Simulation summary

thermal ALD of NiSi on Ni/Si-terminated NiSi(010) (axes b < a < c) from Ni(tmeda)Cl2, then SiHCl3, then H2, doses: 10 Pa for 2 s then 100 Pa for 10 s then 100 Pa for 10 s, with 5 s purges, tmeda: tetramethylethylenediamine by a mean-field microkinetic model on r2SCAN+rVV10//rev-vdW-DF2 (worse than guessing on published processes) (remark: this model missed its lab check; growth from the precursor alone may be false; the model has no sink for the precursor's carbon, so any that stays limits growth; some by-products' volatility is assumed; the precursor may be bound too weakly, as this method favours another spin; saturation is unsure, as dense layers rebuild the surface; no growth of NiSi; that may be false, as this functional puts deposition too far uphill) -> net number of Ni atoms deposited per unit area per cycle at 100 °C 0.00 atoms/nm², net number of Si atoms deposited per unit area per cycle at 100 °C 0.00 atoms/nm²